Computed values

| Formula | Symmetry | Case | Method | net Bader charge on Zn in the ground state [e] | Zn Bader charge variation ΔQ with respect to the perfect lattice [e] |
|---|---|---|---|---|---|
| IGZO (InGaZnO4) | No. 10 | tungsten-for-gallium substitution, Ga and Zn ordered in rows, charge +3, atom: Zn with 4 O at 1.91 to 2.10 Å, 3.4 Å from the defect | r²SCAN | 1.32 | -0.01 |